First-principles data

## ZrO$_{2}$ (Pca2₁) doped with Ti at 3.12% of the cation sublattice, fully relaxed, single Zr$_{31}$TiO$_{64}$ SQS
DFT (PBEsol) results
remark: not checked against measurements
lattice parameter a: 5.253 angstrom
unit-cell parameter b: 5.041 angstrom
lattice parameter c: 5.063 angstrom